DFT results

Q: What does MS-PBEl give for monoclinic Ta2VCN2 (space group Pm)?
A: The volume is 10.9 Å³/atom.

Task: estimate the r2SCAN meta-GGA result for tetragonal MgZr2Al (space group I4/mmm).
Answer: DOS within ~0.2 eV of E_F 0.898 states/eV per atom, ⟨v_F⟩ 3.632 10⁵ m/s, Drude plasma energy ħω_p averaged over directions 4.142 eV, ω_p (basal plane) 4.699 eV, intraband plasma frequency ω_p (E ∥ c) 2.705 eV and ρ × λ (directional average) 11.43 10⁻¹⁶ Ω m²

Q: What does r2SCAN meta-GGA give for cubic Cs3TeO4H (space group P-43m) (remark: without LO-TO splitting)?
A: The top zone-centre optical mode is 782 cm⁻¹.

Task: estimate the SevenNet-0 (machine-learned potential) result for tetragonal NbRhPtCu (space group I-4m2).
Answer: bulk modulus 201 GPa

Q: What does r2SCAN+rVV10 give for rhombohedral Au2Ag3 (space group R-3m)?
A: The formation energy per atom is -0.05 eV/atom.

Q: What does TASK give for orthorhombic In3P2As (space group C222)?
A: The electron band mass is 0.08 mₑ.

Q: What does SG4 give for hexagonal BaMgCd (space group P-6m2) (on the lattice of BaMgAg)?
A: The DOS within ~0.2 eV of E_F is 1.091 states/eV per atom, the ⟨v_F⟩ is 3.626 10⁵ m/s, the Drude plasma energy ħω_p averaged over directions is 4.174 eV, the ω_p (basal plane) is 4.363 eV, the intraband plasma frequency ω_p (E ∥ c) is 3.766 eV and the ρ × λ (directional average) is 15.13 10⁻¹⁶ Ω m².

Task: estimate the r2SCAN+SOC result for monoclinic Y6Zn4AlGa (space group C2/m).
Answer: formation energy per atom -0.47 eV/atom